First-principles data

CaV2O6 in C2/m, Cr substituting for V, 8.33% Cr | HSE06 hybrid DFT | theoretical gap between filled and empty levels: 3.308 eV | net spin moment of the cell: 1 μB | largest spin moment on one atom: 0.854 μB